## gaseous Mo(OAc)3⁺, triplet, cation of: tris(acetato)molybdenum
PBE0-D3(BJ)//ωB97X-D3(BJ) results
remark: the singlet is spin-contaminated, so the true gap is probably about twice this
electronic energy difference (singlet minus triplet): 0.39 eV

## elemental tantalum [Im-3m, cubic], B at a substitutional site (BTa)
r2SCAN results
remark: not checked against measurements
defect formation energy relative to the lowest-energy B site: 1.93 eV